Computed values

compound; symmetry; case; method; result
monoclinic titanium tetrabromide; -; -; r²SCAN+rVV10; "shear modulus G 5 GPa; Young's modulus (Y) 13 GPa"
V₃Cr₃Ge₂; #155; spin-unpolarized; DFT-r2SCAN; E_f -0.21 eV per atom